When a Si vacancy near the interface of nitrided SiO2 on the polar faces of 4H-SiC (5.8 Å into the 4H-SiC from interface 1, the Si face, (0001), of 4H-SiC against nitrided SiO2, at a site bonded to 4 C) is calculated with DFT-HSE06 (remark: one site in one model; the defect moves or rebonds away from this site; includes a wider rearrangement of the stack; this method missed its lab check), the E$_{vert}$(+1 → 0) − E$_V$ in 4H-SiC is 2.48 eV, the reorganization energy in the final charge state, q = +1 → 0 is 0.52 eV, the E$_{vert}$(0 → +1) − E$_V$ in 4H-SiC is 1.44 eV, the reorganization energy in the final charge state, q = 0 → +1 is 0.53 eV and the total mass-weighted displacement, +1/0 is 1.8 amu^½ Å. We ran DFT-HSE06 on a silicon vacancy close to the interface between an Al$_2$O$_3$ overlayer and 4H-SiC(0001) (3.3 Å from interface 1 toward the 4H-SiC bulk, Si face (0001) of 4H-SiC in contact with Al$_2$O$_3$, C-coordinated site, CN = 4) (remark: one site in one model; a metastable level; the defect moves or rebonds away from this site; this method missed its lab check) and found that its E$_{vert}$(+1 → 0) − E$_V$ in 4H-SiC is 2.69 eV, its reorganization energy in the final charge state, q = +1 → 0 is 0.58 eV, its E$_{vert}$(0 → +1) − E$_V$ in 4H-SiC is 1.54 eV, its reorganization energy in the final charge state, q = 0 → +1 is 0.57 eV and its total mass-weighted displacement, +1/0 is 2.0 amu^½ Å.